crystal  symmetry  functional  result
Sc4N2S3  C2/m  r2SCAN with spin–orbit coupling  energy separation of the spin-split valence bands 0.00 meV; linear spin-splitting coefficient for holes 0.00 eV Å; conduction band spin-splitting energy 0.00 meV; spin-splitting coefficient α_CB 0.00 eV Å
BaSnAs  P4/nmm  r2SCAN+rVV10  density of states at the Fermi level with spin-orbit coupling 0.36 per eV per atom
Ag6Se2ClF  R3  r²SCAN  per-atom electron population of the occupied F(2p) states 5.7; occupied F 2p band center relative to the valence band maximum -4.07 eV
Nb13Ru3  Amm2  r²SCAN  calculated E_g 0.00 eV
CoPt3  Cmmm  r²SCAN  plasma frequency ω_p 6.54 eV; RMS Fermi velocity 6.03 ×10⁵ m/s; ρλ 7.83 ×10⁻¹⁶ Ω m²; lowest plasma frequency ω_p 5.79 eV; maximum Drude plasma frequency 7.40 eV; ρλ along the most favorable axis 6.14 ×10⁻¹⁶ Ω m²
NaCdAlCl6  P312  HSE06  calculated E_g 5.65 eV
Sc4CoPt3  I4/mmm  r²SCAN  net magnetization 0.16 Bohr magnetons per atom
C30H32N2O2S2Si2  P-1  r2SCAN+rVV10  absolute value of the nuclear quadrupole coupling constant of sulfur 27.4 MHz; highest S NQR frequency 14.5 MHz
CoMnSeO6  C2/c  r2SCAN+U  cell volume per atom 9.5 Å^3/atom
Au4Zn3  I4/mmm  r²SCAN  cell volume per atom 16.3 Å^3/atom
CdIBr2  P-1  r2SCAN+rVV10  cell volume per atom 34.5 Å^3/atom
Er2SiO4S  Cmce  r2SCAN shifted to the HSE06 gap  refractive index n (λ → ∞) 2.01; high-frequency dielectric constant ε_∞ 4.05; refractive index at 589 nm 2.06; long-wavelength Δn 0.055; double refraction for 589 nm light 0.057; Abbe no. 31
SmAgAs2  Pnma  r²SCAN  shear modulus 47.5 GPa; Young modulus 120 GPa; Poisson's ratio 0.26; theoretical density 7.94 g/cc; bulk modulus 81.7 GPa; elastic anisotropy index Aᵁ 0.22
Sc6AgAl2  P42/mnm  r²SCAN  number of interstitial electrons per formula unit 0.19
ScSbO4  P21/c  r²SCAN  electron effective mass 0.50 m0
CaMgAg  Cmcm  r²SCAN  absolute value of the nuclear quadrupole coupling constant of magnesium 6.58 MHz; highest Mg NQR frequency 1.97 MHz; Ag-site V_zz 4.23 ×10²¹ V/m²; Ag-site field-gradient asymmetry parameter 0.05
C6H18Cl4MnN2  P21/c  r2SCAN+rVV10  average Bader volume per N atom 12.5 Å^3; average Bader volume per H atom 5.8 Å^3; average Bader volume per Mn atom 11.1 Å^3; average Bader volume per C atom 8.4 Å^3; average Bader volume per Cl atom 30.2 Å^3
RuGe2  C2/m  r²SCAN  elastic constant C11 341 GPa; elastic constant C12 88.6 GPa; elastic constant C13 95.2 GPa; elastic constant C22 249 GPa; elastic constant C23 93.7 GPa; elastic constant C33 293 GPa
YScNiCu  F-43m  r²SCAN  absorptive part of the interband relative permittivity at 3 eV 6.4; absorptive part of the interband relative permittivity at 5 eV 6.3
MgNbGa2  P4/mmm  r²SCAN  minimum Mg–Ga interatomic distance 2.83 angstrom; minimum Nb–Ga interatomic distance 2.83 angstrom
LiPaNpO6  P-31c  r2SCAN shifted to the HSE06 gap  refractive index n (λ → ∞) 2.21; high-frequency dielectric constant ε_∞ 4.90; refractive index at 589 nm 2.29; long-wavelength Δn 0.022; double refraction for 589 nm light 0.027; Abbe no. 20
HfFeSb  P-62m  r²SCAN  minimum Fe–Sb interatomic distance 2.63 angstrom; minimum Hf–Sb interatomic distance 2.86 angstrom
AgPuO4  Cmmm  r²SCAN  cell volume per atom 14.1 Å^3/atom
UCm3O7  Cmcm  r2SCAN+U  average Bader volume per U atom 15.8 Å^3; average QTAIM atomic volume of Cm 17.5 Å^3; average Bader volume per O atom 14.2 Å^3